First-principles data

1. SnCaBa (Pnma, #62): DFT-PBEsol cell volume per atom 36.6 Å^3/atom